Calculated properties

tetragonal polymorph of Hf0.5Zr0.5O2 (P42/nmc) with 6.25% of its cation sites taken by Sc and 6.25% by P, fully relaxed, single Hf14Zr14Sc2P2O64 SQS by r2SCAN+rVV10 (remark: the tetragonal cell is distorted, and is tetragonal only on average) → Sc effective coordination number 6.1, average length of bonds to Sc 2.141 Å, Hf effective coordination number 6.4, average length of bonds to Hf 2.121 Å, Zr effective coordination number 6.4, average length of bonds to Zr 2.137 Å
antipolar Pbca phase of HfO2 with Sc and V substituted on 3.12% and 3.12% of the cation sites, respectively, fully relaxed, single Hf30ScVO64 SQS by r2SCAN+rVV10 → Sc effective coordination number 6.8, average length of bonds to Sc 2.164 Å, Hf effective coordination number 6.8, average length of bonds to Hf 2.131 Å, V effective coordination number 5.3, average length of bonds to V 1.921 Å